Task: estimate the r²SCAN+rVV10 result for monoclinic Al2O3(100)/IrO2(101) (remark: this method missed its lab check).
Answer: film material's bulk k-value (static, out-of-plane) 8.03 and bulk ε_∞,zz of the film material (z along the film normal) 3.01

Q: What does r²SCAN+rVV10 with HSE06 band edges give for the ScB2(11-20)/YN(100) interface (remark: this method failed a lab check: a barrier's change between two metals on one substrate)?
A: The electron injection barrier is 0.03 eV and the hole injection barrier is 1.04 eV.

Q: What does r²SCAN+rVV10 with HSE06 band edges give for the CaPtO3(010)/hexagonal MoTe2(0001) interface?
A: The valence band offset of the film with respect to the substrate is -0.22 eV and the conduction band offset of the film with respect to the substrate is 1.68 eV.

Task: estimate the r²SCAN with HSE06 band edges result for TaC on AlGaN2(000-1) (remark: this method failed its lab check).
Answer: electron injection barrier 1.47 eV and hole injection barrier 2.72 eV

Task: estimate the r²SCAN with HSE06 band edges result for a film of crystalline CrW on ZrO2 (remark: a learned potential made the glass; doubtful).
Answer: hole injection barrier 3.853 eV

Task: estimate the r²SCAN+rVV10 with HSE06 band edges result for the Tb(0001)/AlSb(110) interface (remark: this method failed a lab check: a barrier's change between two metals on one substrate; 4f levels left out).
Answer: electron injection barrier 0.73 eV and hole injection barrier 0.82 eV

Task: estimate the r²SCAN+rVV10 result for NbAu2(11-20)/ZrTe(10-10).
Answer: W_sep 1.54 J/m², shortest distance across the interface 2.76 Å and work function of the film minus that of the substrate 0.51 eV

Q: What does r²SCAN+rVV10 with HSE06 band edges give for Aea2 Si2CN4(100) on P42/mnm MnF2(110)?
A: The valence band offset of the film with respect to the substrate is -1.04 eV and the conduction band offset of the film with respect to the substrate is -0.08 eV.

Task: estimate the r²SCAN with HSE06 band edges result for Ni3Si on Si(110), with segregated H (remark: this method failed its lab check).
Answer: electron injection barrier 0.48 eV and hole injection barrier 0.64 eV

Q: What does r²SCAN with HSE06 band edges give for crystalline TiZrN2 on amorphous ZrO2 with 4.5 O/nm² between them (remark: a learned potential made the glass; doubtful)?
A: The hole injection barrier is 3.394 eV.

Task: estimate the r²SCAN+rVV10 with HSE06 band edges result for Ibam SiSe2(100) on Pbcm CaNb2O4(010).
Answer: valence band offset of the film with respect to the substrate -2.25 eV and conduction band offset of the film with respect to the substrate -1.69 eV

Task: estimate the r²SCAN+rVV10 with HSE06 band edges result for the 1T-TaS2/single-layer PbI2 contact (remark: this method failed a lab check: a barrier's change between two contacts, against spectra).
Answer: hole injection barrier 1.544 eV